Computed values

When interstitial C near the interface of SiO2 on 4H-SiC(11-20) (1.3 Å into the amorphous SiO2 from interface 2, bonded to 1 C + 1 H + 1 O + 1 Si at charge +2, bonded to 1 O + 2 Si at charge -2) is calculated with HSE06 (remark: one site in one model; one charge is only metastable; includes a wider rearrangement of the stack; the defect moves or rebonds away from this site; this method missed its lab check), the transition level above valence band of amorphous SiO2 (0/-2) is 6.28 eV and the transition level below conduction band of amorphous SiO2 (0/-2) is 1.20 eV.
We ran HSE06 on a Ga vacancy near the interface of SiO2 on the polar faces of GaN (3.3 Å into the GaN from interface 1 (Ga-face (0001) GaN against SiO2), site bonded to 4 N) (remark: one site in one model; the defect moves or rebonds away from this site; this method missed its lab check) and found that its transition level above valence band of amorphous SiO2 (+2/0) is 1.85 eV and its transition level below conduction band of amorphous SiO2 (+2/0) is 5.63 eV.